First-principles data

CaZn2GaSi (I-4m2), Cd substituting for Ga, 1 in 5
functional: r²SCAN
a: 4.072 angstrom
c-axis lattice parameter: 11.13 angstrom
average bond length at the dopant site (8 nearest neighbors): 2.764 angstrom
atomic volume change ΔΩ/Ω0: 1.442 %

K₂NaRhH₆ (potassium sodium rhodium hydride) (No. 164), substitutional Ca on the K site, 1/12 substitution
functional: r²SCAN
a: 5.737 angstrom
c-axis lattice parameter: 5.640 angstrom
average bond length at the dopant site (9 nearest neighbors): 2.533 angstrom
atomic volume change ΔΩ/Ω0: -2.603 %

orthorhombic SiSe₂ (No. 72), substitutional Re on the Si site, 1/16 substitution
functional: r²SCAN+D3(BJ)
a: 5.913 angstrom
cell parameter along the b axis: 9.705 angstrom
c-axis lattice parameter: 5.874 angstrom
average bond length at the dopant site (4 nearest neighbors): 2.368 angstrom
atomic volume change ΔΩ/Ω0: 0.169 %

M-type TaGdO₄, substitutional Cl on the O site (4-fold site), 1/16 substitution
functional: GGA-PBEsol
a: 7.000 angstrom
cell parameter along the b axis: 11.22 angstrom
c-axis lattice parameter: 5.117 angstrom
average distance from the dopant atom to the nearest neighboring atom: 2.428 angstrom
atomic volume change ΔΩ/Ω0: 5.691 %